First-principles data

r2SCAN run on Gd3CoAl3Si2 (space group P-62m), (21-30) surface finished: surface formation energy = 1.42 J m-2
r2SCAN run on Cu16Fe7ScSn8Se32 (space group I-42m), (001) surface finished: surface formation energy = 0.40 J m-2
r2SCAN run on (10-11)-oriented Tl3SbS3 surface (space group R3m) finished: surface formation energy = 0.14 J m-2
r2SCAN run on (101)-oriented Sn4Cu9Sr surface (space group I4/mcm) finished: surface formation energy = 1.11 J m-2
r2SCAN run on (111)-oriented B-niobium pentoxide surface (space group C2/c) finished: surface formation energy = 0.78 J m-2
r2SCAN run on (11-20)-oriented RhSc3O6 surface (space group R-3) (remark: may be polar) finished: surface formation energy = 1.74 J m-2
r2SCAN+rVV10 run on Ag2HgSnS4 (space group Pmn21), (010) surface finished: surface formation energy = 0.31 J m-2
r2SCAN run on (100)-oriented Pd13B2 surface (space group P-1) finished: surface formation energy = 1.63 J m-2
r2SCAN run on Mg16TiAl12 (space group I-43m), (100) surface finished: surface formation energy = 0.76 J m-2
r2SCAN run on (210)-oriented NbZr4Te4 surface (space group I4/m) finished: surface formation energy = 0.55 J m-2
r2SCAN run on Ca8Ti7GeO24 (space group I4/m), (101) surface finished: surface formation energy = 1.30 J m-2
r2SCAN run on (021)-oriented Pd3BiO6 surface (space group Cmmm) finished: surface formation energy = 0.58 J m-2
r2SCAN+rVV10 run on (10-1)-oriented Al7Ni4La3 surface (space group C2/m), no spin finished: surface formation energy = 1.29 J m-2
r2SCAN+rVV10 run on (010)-oriented Cr2BaO4 surface (space group P2_1/m) finished: surface formation energy = 1.05 J m-2
r2SCAN run on Mg3BN3 (space group P63/mmc), (20-21) surface (remark: may be polar) finished: surface formation energy = 1.37 J m-2
r2SCAN run on (010)-oriented Cu6Pd6La surface (space group Immm) finished: surface formation energy = 1.52 J m-2
r2SCAN run on (20-1)-oriented WGa16Te8Se31 surface (space group Cm) (remark: may be polar) finished: surface formation energy = 0.17 J m-2
r2SCAN run on (0001)-oriented GaCu3Li2 surface (space group R-3m) finished: surface formation energy = 1.20 J m-2
r2SCAN+rVV10 run on (001)-oriented SnLiTe2 surface (space group C2/c) finished: surface formation energy = 0.36 J m-2
r2SCAN run on (210)-oriented Zn3HgO4 surface (space group Pmn2_1) finished: surface formation energy = 0.86 J m-2
r2SCAN run on LaIrCu (space group Imma), (101) surface finished: surface formation energy = 1.26 J m-2
r2SCAN run on (021)-oriented Pd5Ba2Ge4 surface (space group Cmce) finished: surface formation energy = 0.86 J m-2
rev-vdW-DF2 run on (10-10)-oriented 1T-molybdenum disulfide surface (remark: perhaps lowered by a distortion) finished: surface formation energy = 0.37 J m-2
r2SCAN+rVV10 run on (132)-oriented BeZn2O3 surface (space group Imm2) finished: surface formation energy = 1.38 J m-2